Calculated properties

HSE06-D3(BJ)//r²SCAN+rVV10 gives the etch step H2O2(g) → H2O (near the surface, with no covalent bond to it) + O (on its neighbour Si and a further Si), with the surface's Si-Si parted (the first reaction of H2O2 near the Si-Si back bond of (*Si)2(*SiH)SiH) on (2×1) Si(100) with H on every dimer atom, one each (1.18 nm² cell) (remark: not checked against measurements) an adsorption energy before reaction (negative if bound) of -0.27 eV and a reaction energy relative to the separated reactants of -4.81 eV.

HSE06-D3(BJ)//r²SCAN+rVV10 with a CCSD(T) cluster correction gives the reaction O-H* + SiMeCl3 → O-SiMeCl2* + HCl (first ligand exchange) on SiO2(101) (α-cristobalite, 4.9 single silanols/nm²) (1.63 nm² cell) (remark: not checked against measurements) a reactant adsorption energy (negative if bound) of -0.57 eV, an energy of the separated products relative to the separated reactants of -0.62 eV, an energy change on going from infinitely separated reactants to surface-bound products, before any desorb of -1.08 eV and an energy required to desorb the gaseous product of 0.46 eV.